First-principles data

crystal  space group  system  theory  remark  result
Ag substituting for Al at the (211) twin boundary in θ-CuAl<sub>2</sub>  -  substituting on the most open Al site, one solute atom per 0.74 nm²  r2SCAN  not checked against measurements  segregation energy relative to a substitutional site in bulk CuAl<sub>2</sub> (negative = favorable segregation) -0.29 eV
diffusion of the pair of substitutional Ge and a vacancy on Al sites in bulk Al3Sc  -  -  RPBE  the same calculation in r2SCAN missed its lab check  migration energy 1.05 eV
alpha-quartz SiO2  P3221  F on O's site next to Sn on Si's site, net spin 1 μB at charge 0 and 0 μB at charge -1, in a metastable form at charge 0  r2SCAN  it has rearranged away from the named sites  mass-weighted displacement ΔQ between charge states 0 and -1 6.89 amu^½ Å; max. atomic displacement, 0/-1 0.74 angstrom
Fe_5 supported on CH<sub>3</sub>-passivated Si(111), every top-layer Si atom capped by a single CH<sub>3</sub>  -  lowest form found, unreacted with the surface  rev-vdW-DF2  the same calculation in r2SCAN+rVV10 missed its lab check; may include a change of the surface itself; an atom lies within the surface; the lowest form lies wholly beneath the top layer; a cluster reacted with the surface in this method; the flat form isn't level  −E<sub>form</sub> per atom of the adsorbed cluster, relative to isolated adatoms (positive = stable) 0.65 eV; E_(N−1) + E<sub>1</sub> − E<sub>N</sub> (adsorbed clusters and isolated adatom) 1.24 eV; energy per metal atom referenced to the bulk phase of the metal 1.05 eV; binding energy per atom relative to free atoms (positive = bound) 3.98 eV; reaction energy for dissociation into adsorbed fragments of 3 and 2 atoms 2.23 eV
alpha-GaN  -  pair made of beryllium replacing gallium and manganese replacing gallium (BeGa–MnGa), charge +1, Cs symmetry, atom: the defect's Be, with 3 N as neighbours  r2SCAN  -  on-site force constant along the stiffest axis (all other atoms fixed) 13.1 eV/Å²; on-site force constant along the intermediate principal axis (all other atoms fixed) 12.7 eV/Å²; lowest eigenvalue of the single-atom Hessian (all other atoms frozen) 5.19 eV/Å²
the gas-phase dissociative electron attachment e⁻ + Y(NEtMe)2(OH) → Y(NEtMe)(OH)⁻ + NEtMe  -  -  ωB97M-V//ωB97X-D3(BJ)  not checked against measurements  thermodynamic threshold energy at 0 K 2.80 eV
β-Si3N4(0001) with 6.0 OH and 6.0 NH per nm²  -  C atom (in C12H33N4Zr; bonded to 3 H and N; C-N 1.45 Å) of reacted Zr(NEtMe)4 (turned into C12H33N4Zr (with H from the slab, on O)), coverage 0.67 per nm²  PBEsol ΔSCF on r2SCAN+rVV10 geometries  not checked against measurements; the surface is metastable, as it has a lower form; other products may be lower  carbon 1s core-level binding-energy shift relative to gas-phase TEMAZ C bonded to 3 H and N, averaged over 4 atoms -0.24 eV
a-InGaZnO (In:Ga:Zn = 3:2:1)  -  Ga atom (neighbours O at 1.87, 1.87 and 1.95 Å; H at 1.61 and 2.00 Å; nearest metal Zn at 3.17 Å; 1.61 Å from the defect) at an O vacancy holding two H (charge 0; as two H on metals; the missing O was bonded to 1 In, 1 Ga and 1 Zn; nearest metals Ga at 1.8 Å, Zn at 1.9 Å, In at 2.2 Å, Ga at 3.2 Å and Ga at 3.5 Å)  HSE06 ΔSCF on r2SCAN geometries  not checked against measurements; a learned potential made the glass  E<sub>B</sub>(Ga 2p) − ⟨E<sub>B</sub>(Ga 2p, defect-free film)⟩ -0.14 eV
bare (100)-oriented copper surface  -  surface Cu atom (bonded to 8 Cu, and to Ru of the adsorbate; level with the adsorbate-free surface's top heavy atom; one of 3 alike) beside intact adsorbed Ru(EtCp)2, coverage 0.99 per nm²  RPBE ΔSCF on r2SCAN+rVV10 geometries  its lab check passed, but had no case like this; partly dissociated, with a bond stretched by over 18%  Cu 2p3/2 binding energy (referenced to the Fermi level, calibrated to one measured line) 932.50 eV; XPS chemical shift of Cu 2p3/2 from the substrate component -0.31 eV
Si<sub>3</sub>N<sub>4</sub>/Al<sub>0.25</sub>Ga<sub>0.75</sub>N (polar faces)  -  Al atom (bonded to 4 N at 1.80 to 1.95 Å; 3.7 Å from the defect's centre; 1.4 Å into the Al0.25Ga0.75N from the interface at the N face (000-1) of Al0.25Ga0.75N) at interstitial H (charge -1; 4.6 Å into the Al0.25Ga0.75N from the interface at the N face (000-1) of Al0.25Ga0.75N) in a stack  PBEsol ΔSCF on HSE06 geometries  atoms' shifts narrowly missed their lab check; one small model of the interface; the frozen core made Al's shifts 12% off in test molecules  Al 2p core-level shift relative to the mean binding energy inside defect-free Al<sub>0.25</sub>Ga<sub>0.75</sub>N -0.56 eV; ΔE<sub>init</sub>(Al 2p) relative to the mean binding energy inside defect-free Al<sub>0.25</sub>Ga<sub>0.75</sub>N -0.61 eV; core-hole screening term in the aluminum 2p photoemission shift from the mean line inside the Al<sub>0.25</sub>Ga<sub>0.75</sub>N before the defect is introduced 0.05 eV
wurtzite GaN co-doped with Mg (12.5% of cation sites) and Ge (12.5% of cation sites)  -  stress-free, one quasi-random Ga36Mg6Ge6N48 cell, lowest unconstrained path found for polarization reversal in 48 formula units  PBEsol  not checked against measurements  ferroelectric switching barrier 98.0 meV per formula unit
hydroxylated hexagonal La<sub>2</sub>O<sub>3</sub>(0001) at a coverage of 10.0 OH per nm²  -  reaction O-H* + O-AlMe2* → (O)2AlMe* + CH4 (later ligand exchange; following O-H* + AlMe3 → O-AlMe2* + CH4; the grafted Al is bonded to one O and one OH of the surface), 1.20 nm² cell  r2SCAN+rVV10  other bonds change too  Bader atomic charge Q(Al) of the reacting atom in the transition-state structure 2.50 e; Bader atomic charge Q(C) of the reacting atom in the transition-state structure -0.52 e
CHCHCH adsorbed on η2-CuAl(001) terminated by Al and Cu (axes b < c < a)  -  -  RPBE//rev-vdW-DF2  the same calculation in rev-vdW-DF2 missed its lab check  energy of formation from CH<sub>4</sub>(g) and H<sub>2</sub>(g) 4.06 eV
MoSi<sub>2</sub>  I4/mmm, #139  cadmium replacing molybdenum (CdMo), rich limits set by the pure elements or spontaneous vacancies, ignoring other compounds  optB86b-vdW on r2SCAN geometries  not checked against measurements; may not be converged with the cell's size  Cd impurity formation energy in the Mo-rich limit, referenced to bulk Cd 4.72 eV; Cd impurity formation energy in the Si-rich limit, referenced to bulk Cd 3.34 eV
Bi<sub>3</sub>SbTe<sub>6</sub>  R-3m, #166  magnesium interstitial defect (Mg<sub>i</sub>), an ordered alloy  DD-RSH-CAM  a further charge may be stable; a lower state may be missing; this method missed its lab check  upper limit of the stable charge-state range 2 e; minimum stable charge q<sub>min</sub> 0.00 e
Ge<sub>4</sub>SeS<sub>3</sub>  P-1, #2  titanium replacing germanium (TiGe), an ordered alloy, on the 2i site with 3 S neighbours at a mean 2.44 Å, with the pure elements as reservoirs  r2SCAN+rVV10 with HSE06 band edges  not checked against measurements  defect formation energy at mid-gap -1.43 eV; stable charge state q at midgap E<sub>F</sub> 0.00 e
rhombohedral perovskite LaAlO<sub>3</sub>  -  nickel replacing aluminum (NiAl), net spin 1 μB at charge 0 and 2 μB at charge -1  HSE06  such barriers missed their lab check, and real ones can be far lower  classical e⁻ capture barrier (CCD curve crossing, q<sub>initial</sub> = 0) 1.21 eV; Marcus barrier height for electron trapping at the defect with charge 0 1.46 eV; Marcus barrier for valence-band hole capture by the -1 charge state 0.02 eV
clean rutile TiO<sub>2</sub>(110)  -  C atom (in CH3; bonded to 3 H, and to Ti of the surface) of the adsorbed product of the step AlMe3 → AlMe2* + Me*, coverage 0.87 per nm²  r2SCAN on r2SCAN+rVV10 geometries  the product may have lower forms  Bader charge on C in the ground state -0.46 e; QTAIM charge of C in the presence of the core hole, including the hole's charge -1.24 e; increase in the adsorbate's Bader electron population with the core hole (an overestimate of the charge transfer) 0.42
monoclinic ZrO<sub>2</sub>  P2<sub>1</sub>/c, #14  molybdenum replacing zirconium (MoZr), charge 0, spin 1, about C1 symmetry, nucleus: Zr with 7 O at 2.05 to 2.28 Å, 3.43 Å from the atom with the most spin  DD-PBE0 on HSE06 geometries  hardly checked against measurements for such a metal; the isotropic part lacks core polarization  b(⁹¹Zr) (axial hf coupling, A∥ = a + 2b) -0.44 MHz
4H-SiC  P6<sub>3</sub>mc, #186  pair made of magnesium replacing silicon and magnesium replacing silicon (MgSi–MgSi), 4H polytype, charge +1, spin 5/2, on the hexagonal site of Si and the quasi-cubic site of Si, about Cs symmetry, nucleus: C with 3 Si at 1.84 to 1.86 Å and 1 Mg at 2.11 Å, 3.46 Å from the atom with the most spin, mean of 2 alike  HSE06  -  A<sub>iso</sub>(¹³C) 7.80 MHz; anisotropic ¹³C HFC A<sub>aniso</sub> (A∥ = A<sub>iso</sub> + 2A_aniso) 8.69 MHz; N↑ − N↓ in the atom's Voronoi cell 0.463 electrons; s-projected spin magnetization within the atom's PAW sphere 0.013 electrons; p-orbital spin population in the atom's PAW sphere 0.253 electrons
gas-phase dissociative electron attachment e⁻ + TiH(vinyl)3 → TiH(vinyl)2 + C2H3⁻  -  -  CCSD(T)//ωB97X-D3(BJ)  not checked against measurements; some of this molecule's thresholds have a large triples correction  thermodynamic threshold energy at 0 K 2.31 eV
O_i near Al<sub>2</sub>O<sub>3</sub>/As-terminated In<sub>0.5</sub>Ga<sub>0.5</sub>As(001)  -  0.2 Å into the In0.5Ga0.5As from interface 1, the upper As-terminated (001) face of In0.5Ga0.5As against Al2O3, bonded to 1 Al + 1 As at charge +2, bonded to 1 Al + 1 As at charge 0  TASK  one site in one model; shallow levels aren't counted; includes a wider rearrangement of the stack  stable charge from the valence band maximum to the conduction band minimum of In<sub>0.5</sub>Ga<sub>0.5</sub>As 0.00 e
bare RuAl(110)  -  ordered monolayer of the phosphonic acid C4H11O3P (R-PO(OH)2 → RPO3H* + ½ H2, R = butyl)  optB88-vdW on rev-vdW-DF2 geometries  this kind of calculation missed its lab check; r2SCAN+rVV10's magnetism here may be an artefact  energetically most favourable coverage on a per-molecule basis, of 3.19 and 3.99 3.19 molecules/nm²
HfZrO<sub>4</sub>  Pc, #7  pair made of carbon replacing oxygen and titanium replacing hafnium (CO–TiHf), polar orthorhombic phase, Hf and Zr in alternate (001) planes, charge -1, spin 1/2, on the O site with 2 Hf and 1 Zr at a mean 2.11 Å, about C1 symmetry, nucleus: Ti with 1 C at 1.90 Å and 6 O at 2.06 to 2.42 Å, part of the defect, 1.9 Å from the atom with the most spin  HSE06  not checked against measurements; this charge is never the stable one  C<sub>Q</sub>(⁴⁷Ti) -48.9 MHz; asymmetry parameter η 0.77
a parallel bilayer of CdI2-type ZnBr2 on PtSe2 midway between AbC AbC and AbC BcA stacking  -  sites lettered from the bottom, anions in capitals, strained to a common lattice  HSE06-D3(BJ) on r2SCAN+rVV10 geometries  not checked against measurements  electrostatic potential difference (vacuum above minus vacuum below) 136.3 mV
bare tetragonal W2N(001), of the β-Mo2N type  -  ordered monolayer of the thiol C6H6S (R-SH → RS* + ½ H2, R = phenyl), 3.64 molecules per nm², 2 per cell  r2SCAN+rVV10 on rev-vdW-DF2 geometries  not checked against measurements  bare-surface work function Φ<sub>0</sub> 3.92 eV
intermediate in the aqueous cleavage of the Si-O bond of SiH(CH3)2-OSiH3 (a cluster model of a silylated oxide or low-k film) by OH⁻  -  3 further explicit waters, etchant at 1 mol/L, associative path; at this point: adduct  ωB97M-V/SMD//B3LYP-D4  -  Wiberg bond index (WBI) for the Si-O bond to the departing group 0.40; intrinsic atomic orbital partial charge on the central silicon atom 1.36 e; q<sub>IAO</sub>(leaving O) -1.02 e
pristine rutile GeO<sub>2</sub>(110) after adsorption of 2.8 HCl/nm²  -  reaction HCl(g) → HCl(surface, split or whole), 1.07 nm² cell  rev-vdW-DF2//r2SCAN+rVV10  not checked against measurements; sensitive to the slab's thickness  integral reaction energy at this coverage, averaged from zero coverage -1.54 eV; incremental reaction energy, averaged from 1.9 per nm² up to this coverage -1.48 eV
the reaction SiH3N(CH3)2* → N(CH3)2* + SiH3* on Co/Si-terminated CoSi(100) precovered with 2.6 acac per nm²  -  1.56 nm² cell, acac: acetylacetonate  rev-vdW-DF2  this method missed its lab check on clean surfaces' barriers; it may split as it lands; only an estimate, as no saddle converged  activation energy from the adsorbed reactant 1.49 eV
amorphous indium gallium oxide with an atomic In:Ga ratio of 1:1  -  O atom (bonded to 2 In and 1 Ga; 2.58 Å from the defect) at interstitial H (charge -1; as a hydroxyl; nearest metals Ga at 2.3 Å, Ga at 2.5 Å, In at 2.6 Å, Ga at 2.6 Å and In at 2.9 Å)  HSE06 on r2SCAN geometries  such values missed their lab check; a learned potential made the glass; metals trap two of the electrons, and in HSE06 such forms are almost never as stable as charge +1; includes a lasting rearrangement of the glass  C_Q (e²qQ/h) of ¹⁷O 6.14 MHz
Al_Si at the Σ9 (221)[1-10] STGB in fluorite-type CoSi<sub>2</sub>  -  2.36 solute atoms per nm²  PBEsol + Landauer transport  the same calculation in r2SCAN missed its lab check on pure metals' clean boundaries; may not be converged  impurity-induced excess boundary resistance (resistance × area) -0.21 fΩ m²; areal resistance 1.68 fΩ m²; mean electron reflectivity 58.0 %; Landauer conductance per unit area 0.3443 ×10¹⁵ S/m²
excess carbon atom in a-Mo<sub>2</sub>C  -  in one cell, at the highest saddle of the easiest endless path, with nearby atoms C 1.41, Mo 2.02, Mo 2.11, Mo 2.22, Mo 2.32, Mo 2.46 Å away, without zero-point energy  PBEsol on rescaled r2SCAN geometries  not checked against measurements; a most stable site has a host atom moved to another place, and a lower one may have been missed; exchange with the host's own atoms wasn't searched, and may be easier; for H in metallic glasses such barriers are mostly above the measured ones; a learned potential made the glass  E<sub>a</sub> for diffusion 2.94 eV